CsNa₂Th₄Mg₆P₆N₄F in I4/mmm, no. 139 was studied in r²SCAN, where its weighted surface energy of the Wulff shape equals 0.38 J/m^2, its Wulff area ratio A_{hkl}/A_total for the dominant form equals 70 %, its particle flatness (Wulff model) equals 5.97, its equilibrium crystal shape (ECS) elongation equals 1, its Wulff shape sphericity Ψ equals 0.57 and its 5 nm particle formation energy equals -1.313 eV per atom.